Simulation summary

DFT-r2SCAN run on NbAsO5 (P4/nmm) finished: calculated energy gap = 3.6 eV
r2SCAN+D3(BJ) run on Hg2SeTe (R3m, No. 160) finished: calculated largest spacing between adjacent energy levels near the Fermi level = 0.216 eV, calculated HOMO-LUMO energy gap ΔEHL = 0.000 eV